vdW-DF-cx run on (11-20) Cd3S2Te surface [P3m1], 4.3 Å film finished: IP = 5.82 eV
HSE06+D3 run on CaS2O6 [R3], two-dimensional (2D) nanosheet, 2 layers finished: IP = 9.30 eV